Computed values

rhombohedral RbClF₆ (space group No. 166), fixed KClF₆ cell
functional: BEEF-vdW
calculated band gap: 2.9 eV

tetragonal CuGa₄AlTe₈ (space group No. 111), under uniaxial strain of -3% in the [001] direction
functional: r2SCAN meta-GGA
median optical excitation energy: 3.846 eV
energy difference ΔE with respect to the unstrained lattice: 3.615 meV/atom
applied uniaxial stress (σ > 0 for tension): -1.190 GPa